Simulation summary

- amorphous In-Zn oxide (In:Zn = 2:1), O atom (bonded to 1 In and 3 Zn; 2.81 Å from the defect) at an O vacancy holding two H (charge +2; as one H on metal and a hydroxyl; the missing O was bonded to 1 In and 2 Zn; nearest metals Zn at 1.7 Å, In at 2.1 Å, Zn at 2.5 Å, In at 3.4 Å and In at 3.5 Å): r2SCAN (remark: such values missed their lab check; a learned potential made the glass) NQCC C_Q for ¹⁷O 3.59 MHz, asymmetry parameter of the nuclear quadrupole interaction 0.59
- amorphous In-Ga-Zn oxide (In:Ga:Zn = 2:1:2), Zn atom (bonded to 4 O; 3.61 Å from the defect) at interstitial H (charge -1; as H on metal; nearest metals Ga at 1.6 Å, Ga at 1.9 Å, Zn at 3.1 Å, In at 3.1 Å and Ga at 3.4 Å): r2SCAN (remark: such values missed their lab check; a learned potential made the glass; usually not the lowest form at this charge; includes a lasting rearrangement of the glass) ⁶⁷Zn quadrupolar coupling constant C_Q 16.9 MHz, asymmetry parameter of the nuclear quadrupole interaction 0.55